Simulation summary

At the hybrid DFT (HSE06) level, the (100) surface of ordered ZnS0.6Se0.4 (Imm2) (7.7 Å thin film) shows an ionization potential of 6.59 eV.